Task: estimate the PBEsol result for the band of the O-H stretch of hydrogen-bonded OH bonded to Si (the lower in wavenumber of 2 such; one mode per cell) at the reacting site after the step Sn-O-H* + HfCl4 → Sn-O-HfCl3* + HCl (earlier: SnCl4 binds at O-H and loses Cl as HCl, then H2O replaces the grafted group's Cl with OH, releasing HCl (three times)) on α-cristobalite SiO2(101) with 4.9 single silanols per nm² (1.6 nm² cell) (remark: such values missed their lab check in r2SCAN+rVV10; the product may have lower forms).
Answer: harmonic wavenumber 3357 cm-1